DFT results

Crystal, Case, Theory, Remark, Result
organosilicate glass (SiCOH) with one methyl group to three Si (modelled as Si30C10O55H30), "one Ne atom, at one cell's bottleneck, centred 2.05 Å from the nearest atom of the undisturbed glass, closest contact Ne to H 2.22 Å", r2SCAN+rVV10, the glass is a bond-switching model, "hop length 4.8 Å; Δr_max of the glass atoms (initial to final state of the jump) 0.1 Å; hopping barrier for that one jump from its shallower minimum, using coarser settings 0.09 eV; diffusion barrier of that individual hop from its more stable site, with coarser settings 0.10 eV"
Rh(211) surface reaction cyclo[CH2CH2CHCHCH]* → HCp* + H* (HCp = cyclopentadiene), -, rev-vdW-DF2, this method missed its lab check, "E_TS − E_IS, with the adsorbed reactant as initial state 0.20 eV"
rupture of the silicon–carbon bond of the low-k organosilicate model compound Si(OSiH3)(OH)2-CH3 by the OH⁻ anion in an aqueous medium, "3 further explicit waters, etchant at 1 mol/L, associative path", ωB97M-V/SMD//B3LYP-D4, this method missed its lab check, "electronic complexation energy (reactant complex minus separated reactants) -81.1 kJ/mol; E_elec rel. to isolated reactants (TS1, Si-O formation/H transfer) -22.0 kJ/mol; electronic energy of the intermediate (IM, adduct) relative to the separated-reactant asymptote -58.0 kJ/mol; ΔE(TS2, Si–C cleavage + H transfer) vs. separated reactants 48.6 kJ/mol; electronic energy ΔE of the product complex referenced to the free reactants -162.6 kJ/mol"
an extra N atom in amorphous Ta4N5, "in one cell, at the highest saddle of the easiest endless path, with nearby atoms N 1.47, Ta 2.04, Ta 2.20, Ta 2.32, Ta 2.49 Å away", r²SCAN, a learned potential made the glass, QTAIM charge on N -1.02 e; approximate partial molar volume of nitrogen (per atom) 8.4 Å3; largest displacement of any host atom (here Ta) 0.25 Å
Co(CO)3(NO) adsorbed on Si-terminated CoSi2(111) precovered with 2.7 Co per nm², 1.12 nm² cell, rev-vdW-DF2, this method missed its lab check on clean surfaces; an adsorbed state may be short-lived; it may split as it lands; it binds differently on the clean surface, ΔE_ads relative to the clean surface (positive = weaker adsorption) -1.63 eV
an isolated pair of neutral Y and Cs atoms, "lowest electronic state found, classical scattering by the repulsive part of the potential, by centre-of-mass energy", scalar-relativistic LDA, not checked against measurements, σ_MT(E = 100 eV) 5.98 Å²; σ_MT(E = 300 eV) 3.62 Å²; σ_MT(E = 1000 eV) 1.91 Å²; σ_MT(E = 3000 eV) 1.02 Å²
CH3C(C)C(CH3)CHO* → CH3C(C)C(CH3)CO* + H* on Ru(10-15), -, r2SCAN+rVV10//rev-vdW-DF2, not checked against measurements, reaction energy for separately adsorbed reactants and products -0.51 eV
an adatom of Au on the Se face on free-standing monolayer MoSSe (Janus 2H), -, r2SCAN+rVV10, not checked against measurements, binding energy of the free neutral atom to the sheet (positive if bound) 1.00 eV
additional magnesium atom in the amorphous TaC matrix, "relaxed from the largest voids, mean over sites", r²SCAN, a learned potential made the glass, Bader charge of Mg at its equilibrium site 1.64 e; Mg Bader volume at the local minimum 5.2 Å3; on-site magnetic moment of magnesium in its relaxed configuration 0.0 μB; minimum interatomic distance to Mg at its resting site 2.18 Å
"Cu2O(100) with 5.6 bridging OH per nm² (a model of copper's native oxide), carrying the product of Mo(CO)6 → Mo(CO)5* + CO", "H2 adsorbed, 1.43 nm² cell", transition-state theory on rev-vdW-DF2//r2SCAN+rVV10, not checked against measurements, "log10[k_des,mol (s⁻¹)] at 150 °C 12.2; log10[k_des,mol (s⁻¹)] at 250 °C 12.2; log10[k_des,mol (s⁻¹)] at 350 °C 12.1; log10[k_des,mol (s⁻¹)] at 450 °C 12.1"
Ta(CH3CH(CH2)CH3)Br4* + H* → TaBr4* + CH3CH(CH3)CH3* on the Al-terminated Al3Ta(110) surface, -, optB88-vdW//rev-vdW-DF2, this method puts whole depositions too far uphill, reaction energy for separately adsorbed reactants and products -1.73 eV
pristine Si(001)(2×1), "band of the rock of SiH2 bonded to C and Ge (mixed with the rock of CH3 bonded to Si; one mode per cell) at the reacting site after the step SiH3CH3(g) → SiH2CH3* + H* (at neighbouring atoms of two dimers in one row (bare Ge and bare Ge)), 2.4 nm² cell", GGA-PBEsol, the product may have lower forms, wave number (harmonic) 420 cm-1